Calculated properties

r2SCAN+rVV10 gives the band of the bend of OH bonded to Si (mixed with the Si-O stretch of OH bonded to Si; motion of the slab's own bonds; 2 modes per cell) at the reacting site before the step O-H* + SiMe3(NMe2) → O-SiMe3* + HNMe2 on α-cristobalite SiO₂(101) with a single-silanol density of 4.9 nm⁻² (cell area 1.6 nm²) (remark: such values missed their lab check in r2SCAN+rVV10) a harmonic wavenumber (intensity-weighted mean) of 984 cm-1.